We ran r2SCAN on r2SCAN+rVV10 geometries on the reaction Si-O + CH3OH → Si-OCH3 + H-O of one molecule with one Si-O bond in methylated silica glass (SiCOH) with three Si atoms for every two methyl groups (simulation cell Si₂₇C₁₈O₄₅H₅₄) (at one 1.62 Å bond picked as typical, with the attacked Si bonded to 4 O, and the leaving O to 2 Si at an angle of 139° to the bond) (remark: not checked against measurements; the glass is a bond-switching model) and found that its reactant complex energy with respect to the isolated molecule and the empty glass is -0.23 eV.
When an isolated [100] nanowire with a diameter of 0.8 nm, made of TaAs (space group I4₁md) (10 atoms per repeat, as Ta5As5) is calculated with RPBE on rescaled r2SCAN geometries, the Fermi-level DOS per atom is 0.186 states/(eV atom).
We ran B2GP-PLYP-D3(BJ)//ωB97X-D3(BJ) on the gas-phase dissociative electron attachment e⁻ + WCp(NO) → WCp⁻ + NO (remark: not checked against measurements; a ground state's spin is unsure; spin-contaminated) and found that its thermodynamic threshold (T = 0 K) is 2.97 eV.
We ran r2SCAN+rVV10//rev-vdW-DF2 on Rh(CH₂CHCH₂)₃ adsorbed on the Al/Rh-terminated RhAl(110) surface (remark: the same calculation in rev-vdW-DF2 missed its lab check on binding energies) and found that its free energy of adsorption with harmonic vibrational contributions at 200 °C and 10 Pa is 0.28 eV, its free energy of adsorption with harmonic vibrational contributions at 300 °C and 10 Pa is 0.55 eV and its free energy of adsorption with harmonic vibrational contributions at 400 °C and 10 Pa is 0.82 eV.
When Me-amd* + BH₂* formation from BH₂N(C(CH₃)(NCH₃))(CH₃)* on a (10-11)-oriented Ru surface (Me-amd: N,N'-dimethylacetamidinate) is calculated with harmonic transition-state theory on r2SCAN+rVV10//rev-vdW-DF2 (remark: the same calculation in rev-vdW-DF2 missed its lab check on barriers), the log₁₀ of the forward rate constant kf (s⁻¹) at 200 °C is 1.9, the log₁₀ of the forward rate constant kf (s⁻¹) at 300 °C is 4.0, the log₁₀ of the forward rate constant kf (s⁻¹) at 400 °C is 5.4, the log10 of the site-normalized backward rate constant in s⁻¹ at unit coverages, 300 °C is 1.6 and the log10 of the reactive sticking coefficient at 300 °C is 0.0.
When the aqueous cleavage of the Si-O bond of Si(CH3)2(OH)-OSiH3 (a cluster model of a low-k organosilicate) by acid hydrolysis with H3O⁺ (3 further explicit waters, etchant at 1 mol/L, associative path) is calculated with r2SCAN-D4/SMD//B3LYP-D4 (remark: this method missed its lab check; probably too high, as the hydronium must stay beside the bond), the ΔG of the reactant complex vs. separated reactants (25 °C) is 25.8 kJ mol⁻¹, the ΔG_TS1 referenced to the separate reactants (Si–O bond making and H transfer, T = 25 °C) is 100.5 kJ mol⁻¹, the free energy of the adduct intermediate relative to the isolated reactants at 25 °C is 95.1 kJ mol⁻¹, the free energy of the second transition state (Si–O bond breaking and hydrogen transfer) with respect to the isolated reactants at 25 °C is 100.5 kJ mol⁻¹ and the Gibbs free energy change from the separated reactants to the product complex at 25 °C is 42.4 kJ mol⁻¹.
We ran ωB97M-V//ωB97X-D3(BJ) on gaseous GaMe2(StBu) (name: (tert-butanethiolato)dimethylgallium) and found that its contribution of sulfur 3p atomic orbitals to the molecular orbital that loses an electron on vertical ionization is 85 %, its contribution of gallium 4p atomic orbitals to the molecular orbital that loses an electron on vertical ionization is 6 % and its RMS radius of the orbital vacated by vertical ionization is 1.5 Å.
When gaseous HfS (name: hafnium monosulfide) is calculated with B2GP-PLYP-D3(BJ)//ωB97X-D3(BJ) (remark: not checked against measurements; includes a large, rough spin-orbit shift; spin-contaminated), the E(neutral) − E(anion) with both at the neutral equilibrium geometry is 0.92 eV, the EA_adiab is 1.02 eV and the VDE of the anion is 1.13 eV.
When gaseous SiH2(OH2) (name: aquadihydridosilicon) is calculated with ωB97M-V without VV10//ωB97X-D3(BJ) (remark: not checked against measurements), the mean static electronic polarisability is 7.13 Å^3.
We ran r2SCAN+rVV10 on one Ni atom on free-standing graphene with a divacancy whose 4 rim atoms each carry one H (where it lands) (remark: this method missed its lab check) and found that its distance from the sheet's mid-plane is 1.19 Å.
When a Zn atom (bonded to 4 O and 1 H; to 4 O without the defect; 1.82 Å from the defect) at interstitial H (charge -1; as H on metal; nearest metals Ga at 1.7 Å, Zn at 1.8 Å, Zn at 2.6 Å, In at 3.0 Å and Ga at 3.1 Å) in a-InGaZnO₄ cooled at a rate of 270 × 10¹² K/s is calculated with HSE06 on r2SCAN geometries (remark: such values missed their lab check; a learned potential made the glass; usually not the lowest form at this charge), the ⁶⁷Zn quadrupolar coupling constant C_Q is 20.7 MHz.
We ran HSE06 on r2SCAN geometries on an O atom (bonded to 3 Ga; 2.94 Å from the defect) at an O vacancy (charge +2; the missing O was bonded to 1 In and 2 Ga; nearest metals In at 2.2 Å, Ga at 2.7 Å, Ga at 2.8 Å, In at 3.3 Å and Ga at 3.5 Å) in In-Ga-Zn oxide (amorphous, 1:4:1 metal atomic ratio) (remark: such values missed their lab check; a learned potential made the glass) and found that its ¹⁷O quadrupolar coupling constant C_Q is 6.06 MHz.